First-principles data

r2SCAN gives barium uranate (I4₁/a) a net spin moment of 0.00 μB/atom.
r2SCAN+rVV10 predicts that KPF6 (P-3m1) has a net spin moment of 0.00 μB/atom.
r2SCAN predicts that SrPt₃Au₂ (P6/mmm) has a net spin moment of 0.00 μB/atom.
r2SCAN gives HfNb₂C₃ (P3̄m1) a net spin moment of 0.00 μB/atom.